Calculated properties

According to r²SCAN+rVV10, wurtzite AlN alloyed with Mg and Ta at 25% and 12.5% of the cation sites, respectively ((0001) film, -3% biaxial strain, one Al30Mg12Ta6N48 SQS) (remark: this method missed its lab check) has an electromechanical coupling kt² of 5.3 %.
At the LDA level, wurtzite AlN alloyed with Mg and Hf at 8.33% and 8.33% of the cation sites, respectively ((0001) film, -1% biaxial strain, one Al40Mg4Hf4N48 SQS) (remark: the same calculation in r2SCAN+rVV10 missed its lab check) shows an electromechanical coupling kt² of 9.8 %.
At the PBEsol level, wurtzite Al0.67Sc0.33N with Mg on 8.33% of the cation sites and Ti on 8.33% of the cation sites (stress-free, one quasi-random Al24Sc16Ti4Mg4N48 cell) (remark: the same calculation in r2SCAN+rVV10 missed its lab check; functionals disagree widely) shows an electromechanical coupling kt² of 51.0 %.
At the r2SCAN level, w-GaN:Gd with Gd at 8.33% of cation sites ((0001) film, -3% biaxial strain, one Ga44Gd4N48 SQS) (remark: not checked against measurements) shows an electromechanical coupling kt² of 0.5 %.
According to PBEsol, wurtzite Al0.83Sc0.17N with Lu on 2.08% of the cation sites (stress-free, one quasi-random Al39Sc8LuN48 cell) (remark: the same calculation in r2SCAN+rVV10 missed its lab check) has an electromechanical coupling kt² of 13.6 %.
According to r²SCAN+rVV10, wurtzite AlN alloyed with Mg and Hf at 12.5% and 12.5% of the cation sites, respectively (relaxed lattice parameters and positions (zero stress), one Al36Mg6Hf6N48 SQS, no configurational averaging) (remark: this method missed its lab check) has an electromechanical coupling kt² of 18.5 %.
According to HSE06, wurtzite AlN alloyed with Be and Sn at 4.17% and 4.17% of the cation sites, respectively (relaxed lattice parameters and positions (zero stress), one Al44Be2Sn2N48 SQS, no configurational averaging) (remark: the same calculation in r2SCAN+rVV10 missed its lab check) has an electromechanical coupling kt² of 6.8 %.
According to HSE06, wurtzite GaN:O with 6.25% anion-site substitution and 2.08% of cation sites vacant for charge compensation (Ga47N45O3 periodic cell, no epitaxial constraint, relaxed lattice) (remark: not checked against measurements) has an electromechanical coupling kt² of 1.6 %.
According to HSE06, wurtzite AlN with Zn on 12.5% of the cation sites and Sn on 12.5% of the cation sites (stress-free, one quasi-random Al36Zn6Sn6N48 cell) (remark: the same calculation in r2SCAN+rVV10 missed its lab check) has an electromechanical coupling kt² of 6.2 %.
At the r²SCAN+rVV10 level, wurtzite AlN with Be on 12.5% of the cation sites and compensating vacancies on 4.17% of the N sites (stress-free, one quasi-random Al42Be6N46 cell) (remark: this method missed its lab check) shows an electromechanical coupling kt² of 6.8 %.
According to r²SCAN+rVV10, wurtzite ZnO with Ca on 25% of the cation sites ((0001) film at -1% biaxial strain, one quasi-random Zn36Ca12O48 cell) (remark: not checked against measurements) has an electromechanical coupling kt² of 18.2 %.
According to r2SCAN, wurtzite AlN alloyed with La at 8.33% of cation sites, where La-containing and La-free basal cation planes alternate (Al44La4N48 periodic cell, no epitaxial constraint, relaxed lattice) (remark: the same calculation in r2SCAN+rVV10 missed its lab check) has an electromechanical coupling kt² of 4.2 %.
At the PBEsol level, wurtzite GaN alloyed with Sr and Ge at 8.33% and 8.33% of the cation sites, respectively (relaxed lattice parameters and positions (zero stress), one Ga40Sr4Ge4N48 SQS, no configurational averaging) (remark: not checked against measurements) shows an electromechanical coupling kt² of 2.2 %.
At the PBEsol level, wurtzite Al0.75Sc0.25N with Be on 18.8% of the cation sites and compensating vacancies on 6.25% of the N sites (stress-free, one quasi-random Al27Sc12Be9N45 cell) (remark: the same calculation in r2SCAN+rVV10 missed its lab check) shows an electromechanical coupling kt² of 25.7 %.
According to r2SCAN, wurtzite GaN alloyed with Ca and Hf at 16.7% and 16.7% of the cation sites, respectively ((0001) film, +2% biaxial strain, one Ga32Ca8Hf8N48 SQS) (remark: not checked against measurements) has an electromechanical coupling kt² of 11.3 %.
According to PBEsol, wurtzite Al0.75Sc0.25N with hafnium substituted on 6.25% of cation sites and a compensating cation-vacancy concentration of 2.08% of cation sites ((0001) film, 0% biaxial strain, one Al32Sc12Hf3N48 SQS) (remark: the same calculation in r2SCAN+rVV10 missed its lab check) has an electromechanical coupling kt² of 23.8 %.
According to r2SCAN, the wurtzite polymorph of ZnO (fully relaxed cell) (remark: not checked against measurements) has an electromechanical coupling kt² of 7.8 %.
According to PBEsol, wurtzite AlN alloyed with Zn and Hf at 12.5% and 12.5% of the cation sites, respectively (relaxed lattice parameters and positions (zero stress), one Al36Zn6Hf6N48 SQS, no configurational averaging) (remark: the same calculation in r2SCAN+rVV10 missed its lab check) has an electromechanical coupling kt² of 14.7 %.
At the LDA level, wurtzite Al0.75Sc0.25N with Ca on 4.17% of the cation sites and O on 4.17% of the anion sites (stress-free, one quasi-random Al34Sc12Ca2N46O2 cell) (remark: the same calculation in r2SCAN+rVV10 missed its lab check) shows an electromechanical coupling kt² of 20.1 %.
According to r2SCAN, w-AlN:Sc with Sc at 16.7% of cation sites ((0001) film, +2% biaxial strain, one Al40Sc8N48 SQS) (remark: the same calculation in r2SCAN+rVV10 missed its lab check) has an electromechanical coupling kt² of 20.0 %.
At the PBEsol level, wurtzite Al0.75Sc0.25N with O on 12.5% of the anion sites and compensating vacancies on 4.17% of the cation sites (stress-free, one quasi-random Al34Sc12N42O6 cell) (remark: the same calculation in r2SCAN+rVV10 missed its lab check) shows an electromechanical coupling kt² of 15.9 %.
According to LDA, w-AlN:Ga with Ga at 50% of cation sites (relaxed lattice parameters and positions (zero stress), one Al24Ga24N48 SQS, no configurational averaging) (remark: the same calculation in r2SCAN+rVV10 missed its lab check) has an electromechanical coupling kt² of 3.6 %.
At the r2SCAN level, w-AlN:Sc with Sc at 12.5% of cation sites (relaxed lattice parameters and positions (zero stress), one Al42Sc6N48 SQS, no configurational averaging) (remark: the same calculation in r2SCAN+rVV10 missed its lab check) shows an electromechanical coupling kt² of 10.0 %.
At the HSE06 level, wurtzite AlN with Zn on 12.5% of the cation sites and compensating vacancies on 4.17% of the N sites (relaxed lattice parameters and positions (zero stress), one Al42Zn6N46 SQS, no configurational averaging) (remark: the same calculation in r2SCAN+rVV10 missed its lab check) shows an electromechanical coupling kt² of 7.0 %.
According to PBEsol, w-GaN:Gd with Gd at 16.7% of cation sites ((0001) film, +1% biaxial strain, one Ga40Gd8N48 SQS) (remark: not checked against measurements) has an electromechanical coupling kt² of 6.0 %.
At the r2SCAN level, wurtzite ZnO alloyed with Li and B at 4.17% and 4.17% of the cation sites, respectively (relaxed lattice parameters and positions (zero stress), one Zn44Li2B2O48 SQS, no configurational averaging) (remark: not checked against measurements) shows an electromechanical coupling kt² of 7.2 %.
At the LDA level, wurtzite ZnO with titanium substituted on 2.08% of cation sites and a compensating cation-vacancy concentration of 2.08% of cation sites (relaxed lattice parameters and positions (zero stress), one Zn46TiO48 SQS, no configurational averaging) (remark: not checked against measurements) shows an electromechanical coupling kt² of 7.3 %.
At the PBEsol level, w-GaN:Sc with Sc at 16.7% of cation sites ((0001) film, 0% biaxial strain, one Ga40Sc8N48 SQS) (remark: not checked against measurements) shows an electromechanical coupling kt² of 4.0 %.
According to LDA, wurtzite ZnO with Mg on 50% of the cation sites ((0001) film at +1% biaxial strain, one quasi-random Zn24Mg24O48 cell) (remark: not checked against measurements) has an electromechanical coupling kt² of 21.2 %.
According to HSE06, wurtzite AlN alloyed with Ca and Ti at 16.7% and 16.7% of the cation sites, respectively (relaxed lattice parameters and positions (zero stress), one Al32Ca8Ti8N48 SQS, no configurational averaging) (remark: the same calculation in r2SCAN+rVV10 missed its lab check) has an electromechanical coupling kt² of 5.7 %.
At the r2SCAN level, wurtzite AlN alloyed with Ca and Hf at 8.33% and 8.33% of the cation sites, respectively ((0001) film, -3% biaxial strain, one Al40Ca4Hf4N48 SQS) (remark: the same calculation in r2SCAN+rVV10 missed its lab check) shows an electromechanical coupling kt² of 3.0 %.
At the HSE06 level, wurtzite AlN alloyed with Zn and Ti at 4.17% and 4.17% of the cation sites, respectively (relaxed lattice parameters and positions (zero stress), one Al44Zn2Ti2N48 SQS, no configurational averaging) (remark: the same calculation in r2SCAN+rVV10 missed its lab check) shows an electromechanical coupling kt² of 7.2 %.